Computed values

AlMe2Cl adsorbed on hydroxylated monoclinic ZrO2(-111), with 4.5 bridging OH per nm², coverage 0.75 per nm², intact
functional: r2SCAN+rVV10
remark: not checked against measurements; partly dissociated, with a bond stretched by over 18%; counts from the monomer, though the vapour can be largely dimers; a bond of the surface opens
adsorption energy, defined as E(adsorbate/surface) − E(surface) − E(free adsorbate): -2.84 eV

SiH3 adsorbed on TiN(111), with a full layer of NH in the places of the next N, coverage 1.08 per nm², intact
functional: rev-vdW-DF2
remark: not checked against measurements; an idealized termination
adsorption energy, defined as E(adsorbate/surface) − E(surface) − E(free adsorbate): -1.86 eV

N2 on β-Si3N4(0001) with 6.0 F and 6.0 NH per nm², molecular adsorption, coverage 0.67 nm⁻²
functional: ωB97M-V//r2SCAN+rVV10
remark: not checked against measurements
adsorption energy, defined as E(adsorbate/surface) − E(surface) − E(free adsorbate): -0.16 eV

WOCl4 on fluorinated α-Al2O3(0001) with 15.3 bridging F/nm², molecular adsorption, coverage 0.73 nm⁻²
functional: ωB97M-V//r2SCAN+rVV10
remark: not checked against measurements
adsorption energy, defined as E(adsorbate/surface) − E(surface) − E(free adsorbate): -0.51 eV

Mo(PhEt)2 adsorbed on Mo(110) precovered with 9.1 H per nm², 1.75 nm² cell, PhEt: ethylbenzene
functional: rev-vdW-DF2
remark: this method missed its lab check on clean surfaces
energy of adsorption (negative = exothermic): -1.91 eV
change in E_ads with respect to the pristine surface (positive = less strongly bound): 0.29 eV

acetic acid adsorbed on a free monolayer of MoS2, with one top S in 16 missing, molecular adsorption, coverage 0.72 nm⁻²
functional: r2SCAN+rVV10
remark: not checked against measurements
adsorption energy, defined as E(adsorbate/surface) − E(surface) − E(free adsorbate): -0.41 eV

CH3CH(CH3)NCHCHNC(CH2)CH3 adsorbed on the Al/Ni termination of NiAl(110)
functional: optB88-vdW//rev-vdW-DF2
remark: the same calculation in rev-vdW-DF2 missed its lab check
energy of adsorption (negative = exothermic): -2.44 eV
E_form (ref. CH4(g), NH3(g), H2(g)): 7.04 eV

MoOCl4 adsorbate on the (101) surface of α-cristobalite SiO2 with a single silanol coverage of 4.9 per nm², molecular adsorption, coverage 0.61 nm⁻²
functional: HSE06-D3//r2SCAN+rVV10
remark: the same calculation in r2SCAN+rVV10 missed its lab check
adsorption energy, defined as E(adsorbate/surface) − E(surface) − E(free adsorbate): -1.00 eV

NH3 adsorbed on bare Si(100), with buckled dimers (p(2×2)), coverage 0.85 per nm², intact
functional: RPBE-D3//r2SCAN+rVV10
remark: the same calculation in r2SCAN+rVV10 missed its lab check
adsorption energy, defined as E(adsorbate/surface) − E(surface) − E(free adsorbate): -1.33 eV

Cl adatom on the Rh(111) surface with an initial Si areal density of 15.9 nm⁻², slab area 1.01 × 10⁻¹⁴ cm² per cell
functional: RPBE//rev-vdW-DF2
remark: the same calculation in rev-vdW-DF2 missed its lab check on clean surfaces
energy of adsorption (negative = exothermic): -2.35 eV
change in E_ads with respect to the pristine surface (positive = less strongly bound): 0.60 eV

XeF2 adsorbed on hydroxylated hexagonal La2O3(0001) with 10.0 OH per nm², molecular adsorption, coverage 0.83 nm⁻²
functional: rev-vdW-DF2//r2SCAN+rVV10
remark: not checked against measurements; one of several forms of this termination; the surface is metastable, as it has a lower form; at best metastable, as a reacted form is lower in r2SCAN+rVV10
adsorption energy, defined as E(adsorbate/surface) − E(surface) − E(free adsorbate): -0.36 eV

cyclo[CH2CH2CH2CHCH] on the Si termination of PtSi(011) (axis setting b < a < c)
functional: rev-vdW-DF2
remark: this method missed its lab check
energy of adsorption (negative = exothermic): -1.84 eV
reaction energy of formation from gaseous CH4 and gaseous H2: 2.97 eV

Hdmap adsorbed on Ni(111), Hdmap: 1-dimethylamino-2-propanol
functional: rev-vdW-DF2
remark: this method missed its lab check
energy of adsorption (negative = exothermic): -1.10 eV
formation energy referenced to gas-phase CH4, H2O, NH3 and H2: 3.41 eV

SiPh(OMe)3 adsorbed on hydroxylated monoclinic HfO2(-111), with 2.3 terminal OH and 2.3 bridging OH per nm², molecular adsorption, coverage 0.76 nm⁻²
functional: RPBE-D3//r2SCAN+rVV10
remark: not checked against measurements
adsorption energy, defined as E(adsorbate/surface) − E(surface) − E(free adsorbate): -1.71 eV

WF6 adsorbed on Si0.5Ge0.5(100), with OH on each dimer's Si and H on its Ge, on alternate sides of the row, coverage 0.82 per nm², intact
functional: RPBE-D3//r2SCAN+rVV10
remark: not checked against measurements; one random arrangement of the alloy
adsorption energy, defined as E(adsorbate/surface) − E(surface) − E(free adsorbate): -0.20 eV

cyclo[C(CH2CH3)(SiH3)CHCHCHCH] adsorbed on Si-terminated IrSi(011) (axes b < a < c)
functional: RPBE//rev-vdW-DF2
remark: the same calculation in rev-vdW-DF2 missed its lab check
energy of adsorption (negative = exothermic): -0.12 eV
E_form (ref. CH4(g), SiH4(g), H2(g)): 8.20 eV

Ti(C5Me5)(OMe)3 adsorbed on bare Cu(111), molecular adsorption, coverage 0.67 nm⁻²
functional: r2SCAN+rVV10
remark: this method missed its lab check
adsorption energy, defined as E(adsorbate/surface) − E(surface) − E(free adsorbate): -1.53 eV

atomic hydrogen on an amorphous Ta2O5 surface with 4.7 OH groups per nm², at an adsorbate coverage of 0.79 per square nanometre
functional: r2SCAN+rVV10
remark: not checked against measurements; one small patch, and a learned potential made the glass; the surface is metastable, as it has a lower form
adsorption energy, defined as E(adsorbate/surface) − E(surface) − E(free adsorbate): -1.64 eV
E(adsorbate/surface) − E(surface) − ½E(H2): 0.69 eV

Ta(NMe2)5 adsorbed on bare CoSi2(111), ending in a Si-Co-Si trilayer, molecular adsorption, coverage 0.91 nm⁻²
functional: vdW-DF2
remark: not checked against measurements; at best metastable, as a reacted form is lower in r2SCAN+rVV10
adsorption energy, defined as E(adsorbate/surface) − E(surface) − E(free adsorbate): -0.38 eV

AlMe3 adsorbed on AlN(0001), with NH2 on three in four of the top Al atoms and NH3 on the rest, coverage 1.00 per nm², intact
functional: rev-vdW-DF2//r2SCAN+rVV10
remark: not checked against measurements; the slab has an unscreened polarization field; counts from the monomer, though the vapour can be largely dimers
adsorption energy, defined as E(adsorbate/surface) − E(surface) − E(free adsorbate): -0.94 eV

ruthenocene on a clean palladium (111) surface, molecular adsorption, coverage 0.95 nm⁻²
functional: rev-vdW-DF2
remark: the same calculation in r2SCAN+rVV10 missed its lab check
adsorption energy, defined as E(adsorbate/surface) − E(surface) − E(free adsorbate): -0.94 eV

WCl6 adsorbed on hydroxylated anatase TiO2(001), with 4.7 terminal OH per nm², coverage 0.78 per nm², intact
functional: r2SCAN+rVV10
remark: not checked against measurements; the real surface's reconstruction is left out
adsorption energy, defined as E(adsorbate/surface) − E(surface) − E(free adsorbate): -0.56 eV

SiMe3Cl adsorbed on fluorinated bixbyite Y2O3(111), with 3.1 bridging F per nm², molecular adsorption, coverage 0.52 nm⁻²
functional: RPBE-D3//r2SCAN+rVV10
remark: not checked against measurements; at best metastable, as a reacted form is lower in r2SCAN+rVV10
adsorption energy, defined as E(adsorbate/surface) − E(surface) − E(free adsorbate): -0.85 eV

C2H4 on (131)-oriented C54 TiSi2 with a mixed Si/Ti terminating layer (crystal axes chosen so that a < b < c)
functional: RPBE//rev-vdW-DF2
remark: the same calculation in rev-vdW-DF2 missed its lab check
energy of adsorption (negative = exothermic): -0.65 eV
reaction energy of formation from gaseous CH4 and gaseous H2: 1.78 eV

CO adsorbed on GaN(0001) with OH on 3/4 of the top Ga atoms and H2O on the remaining 1/4, molecular adsorption, coverage 0.95 nm⁻²
functional: RPBE-D3//r2SCAN+rVV10
remark: not checked against measurements; the slab has an unscreened polarization field; the surface is metastable, as it has a lower form; at best metastable, as a reacted form is lower in r2SCAN+rVV10
adsorption energy, defined as E(adsorbate/surface) − E(surface) − E(free adsorbate): -0.18 eV

PF3 adsorbed on the Co(0001) surface
functional: optB88-vdW//rev-vdW-DF2
remark: the same calculation in rev-vdW-DF2 missed its lab check
energy of adsorption (negative = exothermic): -1.48 eV
E_form (ref. HF(g), PH3(g), H2(g)): -3.02 eV

HfCp(NMe2)3 adsorbed on bare α-MoO3(010), coverage 0.77 per nm², intact
functional: HSE06-D3//r2SCAN+rVV10
remark: not checked against measurements; the program warned about an electronic state; the gap nearly closes, so it's sensitive to the cell and method
adsorption energy, defined as E(adsorbate/surface) − E(surface) − E(free adsorbate): -1.00 eV

WOI2 adsorbed on the W(110) surface
functional: RPBE//rev-vdW-DF2
remark: the same calculation in rev-vdW-DF2 missed its lab check; some starts fell apart, so it may be short-lived
energy of adsorption (negative = exothermic): -4.33 eV
formation energy relative to W(s), HI(g), H2O(g) and H2(g): -3.32 eV

CH3CH2CH2CH3 adsorbed on the Ir(211) surface
functional: RPBE//rev-vdW-DF2
remark: the same calculation in rev-vdW-DF2 missed its lab check
energy of adsorption (negative = exothermic): 0.25 eV
reaction energy of formation from gaseous CH4 and gaseous H2: 2.63 eV

CH3NH2 adsorbed on the Mo/N-terminated (001) surface of β-Mo2N
functional: RPBE//rev-vdW-DF2
remark: the same calculation in rev-vdW-DF2 missed its lab check
energy of adsorption (negative = exothermic): -0.74 eV
E_form (ref. CH4(g), NH3(g), H2(g)): 0.42 eV

Mo(CO)6 adsorbed on the Si-terminated (10-11) surface of hexagonal MoSi2
functional: RPBE//rev-vdW-DF2
remark: the same calculation in rev-vdW-DF2 missed its lab check
energy of adsorption (negative = exothermic): 0.21 eV
formation energy relative to Mo(s), CH4(g), H2O(g) and H2(g): 11.98 eV

CO adsorbed on freestanding graphene, molecular adsorption, coverage 0.77 nm⁻²
functional: rev-vdW-DF2//r2SCAN+rVV10
adsorption energy, defined as E(adsorbate/surface) − E(surface) − E(free adsorbate): -0.12 eV